Within HSE06 hybrid DFT, Ti2ZrNi (space group P4/mmm) is found to have an elastic constant C13 of 94.48 GPa, an elastic constant C33 of 173.6 GPa, an elastic constant C44 of 60.34 GPa, a Poisson's ratio (Hill average) of 0.304, a longitudinal speed of sound in a polycrystal of 5.773 km/s and a transverse speed of sound in a polycrystal of 3.063 km/s. Within DFT (PBEsol), P2ScZr (space group R-3m, #166) is found to have an elastic constant C13 of 90.08 GPa, an elastic constant C33 of 190.9 GPa, an elastic constant C44 of 104.5 GPa, a Drude plasma energy (mean over directions) of 5.280 eV, a Drude plasma energy (in the basal plane) of 5.380 eV and a Drude plasma energy (along c) of 5.073 eV. Al2Ga2InN5 (space group R3m, #160) was studied in DFT (PBEsol), where its elastic constant C13 equals 88.21 GPa, its elastic constant C33 equals 386.1 GPa, its elastic constant C44 equals 75.75 GPa, its Poisson's ratio (Hill average) equals 0.280, its Vickers hardness (empirical estimate) equals 13.87 GPa and its longitudinal speed of sound in a polycrystal equals 7.513 km/s. Al2GaP2Sb (space group I-4m2, #119) was studied in DFT (PBEsol), where its elastic constant C13 equals 53.85 GPa, its elastic constant C33 equals 110.6 GPa, its elastic constant C44 equals 48.53 GPa, its Poisson's ratio (Hill average) equals 0.269, its Vickers hardness (empirical estimate) equals 5.986 GPa and its longitudinal speed of sound in a polycrystal equals 5.816 km/s.